Computed values

Calculations on AlCu5Si (P21/m, monoclinic) with r²SCAN yield a magnetization M of 0.00 μ_B/atom.
With r2SCAN+rVV10, we obtain for Ge2SiP4 (P-42m, tetragonal) a magnetization M of 0.00 μ_B/atom.
With r2SCAN+rVV10, we obtain for NiSi2S5 (I212121, orthorhombic) a magnetization M of 0.00 μ_B/atom.
With r²SCAN, we obtain for MnTi3C (P4/nmm, tetragonal) a magnetization M of 0.00 μ_B/atom.
With r2SCAN+rVV10, we obtain for Al2GeSb2 (P21, monoclinic) a magnetization M of 0.00 μ_B/atom.
With r2SCAN+rVV10, we obtain for VLa2Te5 (P4/mmm, tetragonal) a magnetization M of 0.00 μ_B/atom.
With r²SCAN, we obtain for Ir2O3 (Pm, monoclinic) a magnetization M of 0.00 μ_B/atom.
With r²SCAN, we obtain for DyZr3N2 (Imm2) (remark: 4f moments left out) a magnetization M of 0.00 μ_B/atom.